Simulation summary

Crystal & Symmetry & Functional & Conduction-band effective mass [m0] \\
\hline
YGa$_4$BN$_6$ & P3m1 & hybrid DFT (HSE06) & 0.25 \\
AlInSSe$_2$ & Cc & DFT (r2SCAN) & 0.24 \\
MgIn$_2$Se$_3$S & P1 & HLE17 & 0.28 \\
Na$_2$CaCd$_2$Te$_4$ & C2/m & DFT-PBEsol & 0.18 \\